According to r²SCAN, an In2La3Ge(10-10) slab (#164) (film thickness 18.6 Å) has an electronic DOS in a window of about ±0.2 eV centered on the Fermi energy of 0.752 states/eV per atom.

According to optB88-vdW, Sn4Cu2Au (#166) has an electronic DOS in a window of about ±0.2 eV centered on the Fermi energy of 0.406 states/eV per atom.